Simulation summary

Calculations on InGaSe3 [P21/m] with r²SCAN+rVV10 shifted to the HSE06 gap yield a refractive index at 589 nm (along c) of 2.97, a refractive index at 589 nm (along b) of 3.05 and a refractive index at 589 nm (perpendicular to the bc plane) of 3.14.